Crystal, Symmetry, System, measured, Method, Result
trigonal ScVBr6, P-31m, "+2% uniaxial strain along [1-100], other dimensions held", -, HSE, maximum site-projected spin moment 1.835 μ_B
MnP-type FeAs, Pnma, +1.2% shear strain between [001] and [100], "unstrained FeAs (MnP type, Pnma): ordered moment = 0.5 μB (for Fe, double-helical magnetic order)", GGA-PBE, maximum site-projected spin moment 1.151 μ_B; strain-induced change in total energy 0.639 meV atom⁻¹; tangential stress 1.257 GPa